Fe2Ge (#189)
functional: r2SCAN meta-GGA
interband contribution to ε_2 at 3 eV: 10
interband contribution to ε_2 at 5 eV: 10

LiHgPO4 (#113)
functional: GW (G₀W₀@r²SCAN)
computed lowest direct bandgap: 5.30 eV
quasiparticle renormalization factor Z at the VBM: 0.79
CBM quasiparticle weight Z: 0.83
computed E_gap with SO coupling: 4.62 eV
computed spin-orbit-corrected direct band-gap energy: 5.24 eV